- substrate-free HfO$_2$ film 3 cation layers thick, cut parallel to the (111) plane of the monoclinic P21/c crystal, clean slab: r2SCAN+rVV10 (remark: not checked against measurements) surface stress along the 7.26 Å cell edge (tensile positive) 4.86 N/m, in-plane surface stress normal to the 7.26 Å lattice vector (positive = tensile) 2.20 N/m, abs. shear surface stress (along the 7.26 Å cell axis) 1.36 N/m